DFT results

HSE06-D3(BJ)//r²SCAN+rVV10 gives the reaction Al* + CO(g) → Al(CO)* at a top Al atom (originally bonded to 4 F and 2 O) on amorphous AlOF (in a rebuilt form of the surface, 1.39 nm² cell) (remark: not checked against measurements; a state may be metastable; one site of one small amorphous model) a reaction energy of the ligand's uptake of 0.04 eV.
HSE06-D3(BJ)//r²SCAN+rVV10 predicts that the reaction GaCl3(PMe3)* + PMe3(g) → GaCl3(PMe3)2* at a top Ga atom (originally bonded to 3 O) on bare (010) surface of β-Ga2O3 (A = 1.37 nm² per surface cell) (remark: not checked against measurements; a state may be metastable; the surface is metastable, as it has a lower form) has a reaction energy of the ligand's uptake of -0.81 eV.